Simulation summary

| crystal | space group | case | method | remark | net magnetic moment μ [μB/atom] |
|---|---|---|---|---|---|
| YMn2Ga4 | I4/mmm | (101) facet, film 12.1 angstroms in thickness | DFT-HSE06 | - | 1.1 |
| TiCo3 | - | (0001)-oriented film, thickness t ≈ 8 Å | WC | - | 0.7 |
| Fe2Pt2Ni3 | C2/m | - | DFT-r2SCAN | - | 1.3 |
| Cu2FeSiSe4 | Fmm2 | - | DFT-PBEsol | not the ground state | 0.5 |